DFT results

Calculations on an In atom (bonded to 5 O at 2.04 to 2.45 Å) in non-crystalline In–Ga–Zn oxide with [In]:[Ga]:[Zn] = 2:1:1 (melt-quench model no. 3, without defects) with LAK on r2SCAN geometries (remark: such values missed their lab check, which had only other elements; a learned potential made the glass; the sign means little, as η is near 1) yield a ¹¹⁵In NMR quadrupolar coupling parameter C_Q of -189 MHz.
With LAK on r2SCAN geometries, we obtain for an In atom (bonded to 6 O; 3.85 Å from the defect) at an O vacancy holding two H (charge 0; as two H on metals; the missing O was bonded to 1 In, 1 Ga and 1 Zn; nearest metals Zn at 2.6 Å, In at 2.6 Å, Ga at 2.7 Å, Zn at 2.9 Å and Zn at 3.2 Å) in low-density non-crystalline InGaZnO<sub>4</sub> (mass density 5.53 g/cm³) (remark: such values missed their lab check, which had only other elements; a learned potential made the glass) a ¹¹⁵In NMR quadrupolar coupling parameter C_Q of -217 MHz.
Calculations on an In atom (bonded to 5 O; to 4 O without the defect; 3.71 Å from the defect) at an O vacancy holding one H (charge +1; as H on metal; the missing O was bonded to 3 In; nearest metals In at 2.0 Å, In at 2.3 Å, In at 2.5 Å, Zn at 3.6 Å and In at 3.7 Å) in amorphous In-Ga-Zn oxide (In:Ga:Zn = 3:1:2) with HSE06 on r2SCAN geometries (remark: such values missed their lab check, which had only other elements; a learned potential made the glass; the sign means little, as η is near 1) yield a ¹¹⁵In NMR quadrupolar coupling parameter C_Q of 117 MHz.
Calculations on an In atom (bonded to 4 O and 1 H; to 4 O without the defect; 2.05 Å from the defect) at interstitial H (charge -1; as H on metal; nearest metals Zn at 1.6 Å, In at 2.0 Å, Zn at 2.8 Å, Zn at 3.5 Å and Zn at 3.6 Å) in non-crystalline In–Ga–Zn oxide with [In]:[Ga]:[Zn] = 2:1:2 with HSE06 on r2SCAN geometries (remark: such values missed their lab check, which had only other elements; a learned potential made the glass; usually not the lowest form at this charge) yield a ¹¹⁵In NMR quadrupolar coupling parameter C_Q of 279 MHz.
Calculations on an In atom (bonded to 6 O; to 5 O without the defect; 2.47 Å from the defect) at interstitial H (charge -1; as a hydroxyl; nearest metals Zn at 2.4 Å, In at 2.5 Å, Zn at 2.6 Å, In at 2.6 Å and Zn at 2.8 Å) in amorphous In-Zn oxide (In:Zn = 1:3) with HSE06 on r2SCAN geometries (remark: such values missed their lab check, which had only other elements; a learned potential made the glass; metals trap two of the electrons, and in HSE06 such forms are almost never as stable as charge +1; includes a lasting rearrangement of the glass) yield a ¹¹⁵In NMR quadrupolar coupling parameter C_Q of 140 MHz.
With LAK on r2SCAN geometries, we obtain for an In atom (bonded to 5 O; 3.47 Å from the defect) at an O vacancy (charge +2; the missing O was bonded to 2 In and 2 Zn; nearest metals In at 2.2 Å, Zn at 2.3 Å, Zn at 2.4 Å, In at 2.5 Å and In at 3.4 Å) in non-crystalline In–Ga–Zn oxide with [In]:[Ga]:[Zn] = 4:2:3 (remark: such values missed their lab check, which had only other elements; a learned potential made the glass) a ¹¹⁵In NMR quadrupolar coupling parameter C_Q of -140 MHz.
With LAK on r2SCAN geometries, we obtain for an In atom (bonded to 6 O; 3.86 Å from the defect) at an O vacancy holding two H (charge 0; as two H on metals; the missing O was bonded to 3 In; nearest metals In at 1.9 Å, In at 2.1 Å, In at 2.1 Å, In at 3.7 Å and In at 3.7 Å) in amorphous indium-gallium oxide (3:1 In:Ga) (remark: such values missed their lab check, which had only other elements; a learned potential made the glass) a ¹¹⁵In NMR quadrupolar coupling parameter C_Q of -161 MHz.
Calculations on an In atom (bonded to 5 O; 2.97 Å from the defect) at an O vacancy holding one H (charge -1; as H on metal; the missing O was bonded to 2 In and 1 Ga; nearest metals Ga at 2.0 Å, In at 2.7 Å, In at 3.0 Å, In at 3.1 Å and In at 3.4 Å) in amorphous In-Ga-Zn oxide (In:Ga:Zn = 10:1:1) with HSE06 on r2SCAN geometries (remark: such values missed their lab check, which had only other elements; a learned potential made the glass; it may ionize in a larger cell; metals trap two of the electrons, and in HSE06 such forms are almost never as stable as charge +1; includes a lasting rearrangement of the glass) yield a ¹¹⁵In NMR quadrupolar coupling parameter C_Q of 146 MHz.
Calculations on an In atom (bonded to 6 O; 2.79 Å from the defect) at interstitial H (charge +1; as a hydroxyl; nearest metals Zn at 2.4 Å, In at 2.5 Å, In at 2.8 Å, In at 3.0 Å and In at 3.1 Å) in amorphous In-Ga-Zn oxide (In:Ga:Zn = 5:1:3) with LAK on r2SCAN geometries (remark: such values missed their lab check, which had only other elements; a learned potential made the glass) yield a ¹¹⁵In NMR quadrupolar coupling parameter C_Q of 189 MHz.
Calculations on an In atom (bonded to 5 O; 3.69 Å from the defect) at an O vacancy (charge +2; the missing O was bonded to 1 In, 1 Ga and 2 Zn; nearest metals Zn at 2.0 Å, Ga at 2.1 Å, In at 2.3 Å, Zn at 2.8 Å and Zn at 3.0 Å) in amorphous In-Ga-Zn oxide (In:Ga:Zn = 5:1:6) with r²SCAN (remark: such values missed their lab check, which had only other elements; a learned potential made the glass) yield a ¹¹⁵In NMR quadrupolar coupling parameter C_Q of 366 MHz and an asymmetry η<sub>Q</sub> of the quadrupole coupling tensor of 0.43.
Calculations on an In atom (bonded to 5 O at 2.05 to 2.19 Å) in amorphous In-Ga-Zn oxide (In:Ga:Zn = 4:1:1) (defect-free, quenched sample 2) with HSE06 on r2SCAN geometries (remark: such values missed their lab check, which had only other elements; a learned potential made the glass; the sign means little, as η is near 1) yield a ¹¹⁵In NMR quadrupolar coupling parameter C_Q of 84 MHz.
Calculations on an In atom (bonded to 5 O; 3.83 Å from the defect) at an O vacancy holding one H (charge +1; as H on metal; the missing O was bonded to 2 In, 1 Ga and 1 Zn; nearest metals Ga at 1.9 Å, In at 2.4 Å, In at 2.5 Å, Zn at 2.6 Å and In at 3.4 Å) in amorphous In-Ga-Zn oxide (In:Ga:Zn = 3:1:1) with LAK on r2SCAN geometries (remark: such values missed their lab check, which had only other elements; a learned potential made the glass) yield a ¹¹⁵In NMR quadrupolar coupling parameter C_Q of -269 MHz.